With r²SCAN+rVV10, we obtain for the 180° domain wall on (010) in polar orthorhombic (Pca21) HfO2 (with the tetragonal pattern kept and the polar layers in register, strained across the polar axis by 0% along a and +3% along b) an average length of the bonds formed by Hf within a ferroelectric domain of 2.157 angstrom and an avg. Hf bond length, DW region of 2.173 angstrom.
With r²SCAN+rVV10, we obtain for the 180° domain wall on (010) in polar orthorhombic (Pca21) Hf0.750Ti0.250O2 (with the tetragonal pattern reversed and the polar layers in register, which is locally Pbca, one random arrangement of 168 sites) an average length of the bonds formed by Hf within a ferroelectric domain of 2.139 angstrom, an average length of the bonds formed by Ti within a ferroelectric domain of 2.053 angstrom, an avg. Hf bond length, DW region of 2.139 angstrom and an avg. Ti bond length, DW region of 2.065 angstrom.
With r²SCAN+rVV10, we obtain for the 180° ferroelectric domain wall parallel to (010) in the polar orthorhombic (Pca2_1) phase of Hf0.5Zr0.5O2 (with the tetragonal pattern kept and the polar layers in register, cations ordered in planes that alternate along c, at +1% biaxial strain across the polar axis) an average length of the bonds formed by Hf within a ferroelectric domain of 2.154 angstrom, an average length of the bonds formed by Zr within a ferroelectric domain of 2.169 angstrom, an avg. Hf bond length, DW region of 2.165 angstrom, an avg. Zr bond length, DW region of 2.196 angstrom, a mean bond length l_av of Hf at the top of the barrier to domain-wall motion of 2.242 angstrom and a mean bond length l_av of Zr at the top of the barrier to domain-wall motion of 2.250 angstrom.
Calculations on the 180° domain wall on (110) in polar orthorhombic (Pca21) Zr0.75Hf0.25O2 (with the tetragonal pattern reversed and the polar layers in register, cations ordered with one Hf in each 12-atom cell) with r²SCAN+rVV10 yield an average length of the bonds formed by Hf within a ferroelectric domain of 2.144 angstrom, an average length of the bonds formed by Zr within a ferroelectric domain of 2.160 angstrom, an avg. Zr bond length, DW region of 2.162 angstrom, an avg. Hf bond length, DW region of 2.142 angstrom, a mean bond length l_av of Zr at the top of the barrier to domain-wall motion of 2.165 angstrom and a mean bond length l_av of Hf at the top of the barrier to domain-wall motion of 2.116 angstrom.
With r²SCAN+rVV10, we obtain for the 180° ferroelectric domain wall parallel to (010) in the polar orthorhombic (Pca2_1) phase of Hf0.964Y0.018Nb0.018O2 (Pbca-type wall with reversal of the tetragonal pattern, polar layer facing polar layer, one random supercell of 168 sites) an average length of the bonds formed by Hf within a ferroelectric domain of 2.145 angstrom, an average length of the bonds formed by Y within a ferroelectric domain of 2.272 angstrom, an average length of the bonds formed by Nb within a ferroelectric domain of 2.074 angstrom and an avg. Hf bond length, DW region of 2.144 angstrom.